DFT results

We ran RPBE//rev-vdW-DF2 on Ru(CO)₄ on CO/Ru(0001) at a precoverage of 7.9 CO/nm² (surface cell area 1.02 nm²) (remark: the same calculation in rev-vdW-DF2 missed its lab check on clean surfaces; a ligand is bound by another atom than usual) and found that its chemisorption or physisorption energy (negative if bound) is -0.32 eV.